First-principles data

| Formula | System | Method | Binding energy E_b (F_{O}¹⁺ + La_{Hf}⁰ -> (F_{O}–La_{Hf})¹⁺, positive if bound) [eV] | Binding energy E_b (F_{O}¹⁺ + La_{Hf}¹⁻ -> (F_{O}–La_{Hf})⁰, positive if bound) [eV] | Binding energy E_b (F_{O}¹⁻ + La_{Hf}¹⁻ -> (F_{O}–La_{Hf})²⁻, positive if bound) [eV] |
|---|---|---|---|---|---|
| ferroelectric orthorhombic HfO₂ | F_{O}–La_{Hf} complex | DFT (r2SCAN) | 0.22 | 0.37 | 0.40 |